{"formula": "amorphous In-Ga-Zn oxide (In:Ga:Zn = 1:3:6)", "case": "O atom (bonded to 4 Zn; 3.02 Å from the defect) at interstitial H (charge -1; as a hydroxyl; nearest metals Zn at 2.5 Å, Zn at 2.6 Å, In at 2.7 Å, Ga at 3.0 Å and Zn at 3.0 Å)", "xc": "r2SCAN", "remark": "not checked against measurements; a learned potential made the glass; it may ionize in a larger cell; metals trap two of the electrons, and in HSE06 such forms are almost never as stable as charge +1; includes a lasting rearrangement of the glass; without the cell's charged background, about 0.2 eV higher per unit of positive charge; with the core hole its sign may differ", "initial-state ΔBE(O 1s) vs. the O mean in the defect-free film [eV]": -0.24, "initial-state contribution to the O 1s binding energy shift, referenced to the same atom with no defect present [eV]": 0.02}
{"formula": "subsurface interstitial B under the stepped Mo(321) surface", "case": "1.8 B atoms/nm², most stable site up to 2.15 Å deep", "xc": "BEEF-vdW on rescaled rev-vdW-DF2 geometries", "remark": "the same calculation in rev-vdW-DF2 missed its lab check on pure metals", "absorption energy of B relative to BH₃(g) − 3/2 H₂(g) (negative = exothermic) [eV]": -0.11, "energy relative to adsorbed B [eV]": 0.96}
{"formula": "SiI2N(CH3)2 adsorbed on Si-terminated C49-TiSi2(021) (axes a < c < b)", "xc": "rev-vdW-DF2", "remark": "this method missed its lab check; some starts fell apart, so it may be short-lived", "formation energy, gas references CH₄, NH₃, SiH₄, HI and H₂ [eV]": -1.54}
{"formula": "Co(0001) with adsorbed CNC(CH₃)NC", "xc": "rev-vdW-DF2", "nearest-neighbour C_ads–Co_surf distance [Å]": 1.88, "longest carbon-nitrogen bond length in the adsorbate [Å]": 1.35, "d(C–C) in the adsorbate [Å]": 1.49, "longest carbon-hydrogen bond length in the adsorbate [Å]": 1.10}